Computed values

r2SCAN run on K2YBiS4 (space group No. 10), ε_[100] = +1.5%, uniaxial finished: volume = 26.8 Å³/atom